Computed values

According to a fit to the RPA's screening (on r²SCAN's bands), orthorhombic MgCd₂Te₃ (space group Imm2, No. 44) has a reciprocal screening length of 1.12 Å⁻¹.
At the a fit to the RPA's screening (on r²SCAN's bands) level, monoclinic GeSiSe₃ (space group C2/m, No. 12) shows a reciprocal screening length of 1.20 Å⁻¹.
At the a fit to the RPA's screening (on r²SCAN's bands) level, alpha-CaAlF5 (space group C2/c) shows a reciprocal screening length of 1.47 Å⁻¹.
According to a fit to the RPA's screening (on r²SCAN's bands), orthorhombic CaY₂Se₂S₂ (space group Pnma, No. 62) has a reciprocal screening length of 1.25 Å⁻¹.
According to a fit to the RPA's screening (on r²SCAN's bands), CdAlSbTe (space group R3m) has a reciprocal screening length of 1.13 Å⁻¹.